## monoclinic SiH2Cl6 (C2/c)
r2SCAN+rVV10 results
hole mass (at 3° from the normal to the ab plane): 4.5 m_e
hole mass (along b): 11 m_e
hole mass (at 3° from a): 12 m_e